We ran r2SCAN+rVV10 on originally adsorbate-free Ge(100) with buckled dimer rows in p(2×2) order, with 3.1 HBr nm⁻² added by adsorption (1.28 nm² cell) (remark: from a provisional projection) and found that its mean ICOHP of the intact back bonds to Ge before the modification (surface Ge bonded to 1 Br of the added atoms) is -4.59 eV and its mean ICOHP of the intact back bonds to Ge after the modification (surface Ge bonded to 1 Br of the added atoms) is -5.03 eV.